When SrLaTe2 (space group No. 164) is calculated with r2SCAN+rVV10, the plasma energy (minimum over polarisation directions) is 0.45 eV, the ratio of the two largest principal plasma energies (smaller/larger) is 1, the integrated solar absorptance A_sol of an optically flat surface is 67 %, the T_vis (daylight, 10 nm thick film) is 81 %, the −ε_1/ε_2 at 1064 nm is 2.45 and the reflectance at 1064 nm is 73 %. We ran r2SCAN+rVV10 on Sr4Nb3O10 (space group I4/mmm) and found that its plasma energy (minimum over polarisation directions) is 1.49 eV, its ratio of the two largest principal plasma energies (smaller/larger) is 1, its integrated solar absorptance A_sol of an optically flat surface is 42 %, its T_vis (daylight, 10 nm thick film) is 94 %, its −ε_1/ε_2 at 633 nm is 1.67 and its reflectance at 633 nm is 63 %. We ran GGA-PBEsol on NdAuGa3 (space group No. 107) (wavelength: 300, thickness: 10) and found that its plasma energy (minimum over polarisation directions) is 3.93 eV, its ratio of the two largest principal plasma energies (smaller/larger) is 1, its reflectance at 300 nm is 62 %, its −ε_1/ε_2 at 300 nm is 0.71, its L* is 83 and its red–green coordinate a* is 0.00. When Zr7N8 (space group P-1) is calculated with r2SCAN+rVV10, the plasma energy (minimum over polarisation directions) is 3.72 eV, the ratio of the two largest principal plasma energies (smaller/larger) is 0.86, the integrated solar absorptance A_sol of an optically flat surface is 43 %, the T_vis (daylight, 10 nm thick film) is 73 %, the −ε_1/ε_2 at 633 nm is 1.24 and the reflectance at 633 nm is 64 %. We ran r²SCAN on Cs12Rb3Au4 (space group Im-3m) and found that its plasma energy (minimum over polarisation directions) is 1.29 eV, its ratio of the two largest principal plasma energies (smaller/larger) is 1, its integrated solar absorptance A_sol of an optically flat surface is 63 %, its T_vis (daylight, 10 nm thick film) is 88 %, its −ε_1/ε_2 at 633 nm is 0.70 and its reflectance at 633 nm is 38 %. When Zr2SeS2 (space group No. 12) (wavelength: 555, thickness: 200) is calculated with GGA-PBEsol, the plasma energy (minimum over polarisation directions) is 3.16 eV, the ratio of the two largest principal plasma energies (smaller/larger) is 0.96, the reflectance at 555 nm is 28 %, the −ε_1/ε_2 at 555 nm is 0.00, the L* is 60.7 and the red–green coordinate a* is 2. When TaWS4 (space group No. 187) is calculated with r²SCAN, the plasma energy (minimum over polarisation directions) is 1.06 eV, the ratio of the two largest principal plasma energies (smaller/larger) is 1, the integrated solar absorptance A_sol of an optically flat surface is 69 %, the T_vis (daylight, 10 nm thick film) is 56 %, the −ε_1/ε_2 at 633 nm is 0.00 and the reflectance at 633 nm is 31 %. When Cs3In2Sb2 (space group No. 71) is calculated with r2SCAN+rVV10, the plasma energy (minimum over polarisation directions) is 0.14 eV, the ratio of the two largest principal plasma energies (smaller/larger) is 0.70, the integrated solar absorptance A_sol of an optically flat surface is 71 %, the T_vis (daylight, 10 nm thick film) is 48 %, the −ε_1/ε_2 at 633 nm is 0.00 and the reflectance at 633 nm is 29 %. We ran r²SCAN on Ni3PtAl4 (space group P4/mmm) (wavelength: 633, thickness: 10) and found that its plasma energy (minimum over polarisation directions) is 6.18 eV, its ratio of the two largest principal plasma energies (smaller/larger) is 1, its reflectance at 633 nm is 36 %, its −ε_1/ε_2 at 633 nm is 0.00, its L* is 68 and its red–green coordinate a* is 2. When orthorhombic perovskite SrNbO3 is calculated with r²SCAN, the plasma energy (minimum over polarisation directions) is 4.63 eV, the ratio of the two largest principal plasma energies (smaller/larger) is 1, the integrated solar absorptance A_sol of an optically flat surface is 36 %, the T_vis (daylight, 10 nm thick film) is 97 %, the −ε_1/ε_2 at 633 nm is 3.63 and the reflectance at 633 nm is 77 %.